- rutile (TiO₂), Tc dopant on a Ti site (Tc_Ti), charge -1, spin 1, about D2h symmetry, nucleus: Ti with 6 O at 1.92 to 1.98 Å, 3.6 Å from the atom with the most spin, mean of 4 alike: HSE06 (remark: hardly checked against measurements for such a metal; much of the isotropic part may be the PAW potential's error; the orbital term is left out, and may be large) isotropic part of the ⁴⁷Ti hyperfine tensor 0.34 MHz
- hafnon (HfSiO₄), Ti-vacancy pair (Ti_Hf–V_Hf), charge -1, spin 1/2, about C1 symmetry, nucleus: Ti with 7 O at 1.81 to 2.15 Å, part of the defect, 4.0 Å from the atom with the most spin: HSE06 (remark: transition-metal guests' couplings missed their lab check; this charge is never the stable one) isotropic part of the ⁴⁷Ti hyperfine tensor -0.01 MHz, A_dip(⁴⁷Ti) (A∥ = A_iso + 2A_dip) -0.06 MHz
- tetragonal SrTiO₃ (I4/mcm, no. 140), Ru dopant on a Ti site (Ru_Ti), charge -1, spin 1/2, about C4h symmetry, nucleus: Ti with 6 O at 1.90 to 1.99 Å, 3.88 Å from the atom with the most spin, mean of 4 alike: DD-PBE0 on HSE06 geometries (remark: hardly checked against measurements for such a metal; some of the distortion may be the host's own) isotropic part of the ⁴⁷Ti hyperfine tensor 0.89 MHz, A_dip(⁴⁷Ti) (A∥ = A_iso + 2A_dip) 0.23 MHz
- monoclinic HfO₂ (P2₁/c, no. 14), Sc-Ti pair (Sc_Hf–Ti_Hf), charge 0, spin 1/2, about C1 symmetry, nucleus: Ti with 7 O at 1.82 to 2.36 Å, part of the defect, 4.23 Å from the atom with the most spin: HSE06 (remark: transition-metal guests' couplings missed their lab check; a lower, rearranged state exists) isotropic part of the ⁴⁷Ti hyperfine tensor -0.02 MHz, A_dip(⁴⁷Ti) (A∥ = A_iso + 2A_dip) -0.04 MHz